crystal & symmetry & method & remark & B0 [GPa] \\
\hline
K4AgCl5 & R-3m & DFT-PBEsol & - & 24 \\
Pd2MgBa & R-3m & MACE-MPA-0 (machine-learned potential) & - & 41 \\
RuV2 & I4/mmm & DFT (LDA) & - & 270 \\
Cu2MnTiS2Se2 & Fmm2 & DFT-PBEsol & not the ground state & 77 \\
Ga2ZnSeSTe2 & P1 & DFT-PBEsol & - & 39 \\
Ga3BP4 & R3m & PET-MAD-S 1.6 (machine-learned potential) & - & 94 \\
Ga2ScN3 & Imm2 & PET-OMAD-S (machine-learned potential) & - & 164 \\
Zr2TiVN4 & I4/mmm & SevenNet-0 (machine-learned potential) & not the ground state & 289 \\
Li2KPO3S & Cm & DFT-PBEsol & - & 35 \\
Ga2V2Y & I4/mmm & hybrid DFT (HSE06) & - & 117 \\
Pb2CdSnSe4 & R3m & PET-OMat-S (machine-learned potential) & - & 47 \\
LaH2I & R-3m & rVV10 & - & 35 \\
AuLuO & P4/nmm & SevenNet-l3i5+D3(BJ) (machine-learned potential) & - & 100 \\
Ga4P2AsSb & P3m1 & GFN1-xTB (tight binding) & - & 62 \\
PdV3 & Cmmm & DFT-PBEsol & - & 208 \\
CuNiZr4 & Cmmm & DFT-PBEsol & - & 124 \\
CuAgLa2 & P4/mmm & DFT-PBEsol & - & 58 \\
W2NbTaC3 & R3m & PET-MAD-S 1.6 (machine-learned potential) & - & 279 \\
Zn2Cd2MgS5 & Imm2 & BLYP & - & 51 \\
Hf4SbC2As & P-6m2 & DFT-PBEsol & - & 166 \\
PdTa3 & Pm-3n & DFT-PBEsol & - & 225 \\
In2SrH2 & P-3m1 & PET-OMat-S (machine-learned potential) & - & 34 \\
Ba5Sb4O15 & P-3m1 & PET-MAD-S 1.6+D3(BJ) (machine-learned potential) & - & 118 \\
Ir9Cd2Mg & Imm2 & DFT-PBEsol & - & 281 \\